chalcopyrite ZnSiAs2 (I-42d) by HSE (remark: doubtful: it includes the strain energy of another functional's geometry) => E_f -0.3 eV per atom [measured: formation enthalpy = -92.9 kJ/mol]
Zr3GaC (No. 221) by HSE => E_f -0.7 eV per atom
LaCuSi (P63/mmc) by r²SCAN => E_f -0.7 eV per atom
MgSc2B6 (No. 191) by LDA => E_f -0.7 eV per atom
Ba2AlSi (No. 38) by HSE (remark: doubtful: it includes the strain energy of another functional's geometry) => E_f -0.4 eV per atom
HgPb3Se3Te (R3m) by MACE-MPA-0 (machine-learned potential) => E_f -0.3 eV per atom
Au3TaSSe3 (No. 160) by r2SCAN+D3(BJ)-ATM => E_f -0.3 eV per atom
Rb2TlKH4 (No. 65) by r2SCAN+D3(BJ)-ATM+SOC => E_f -0.1 eV per atom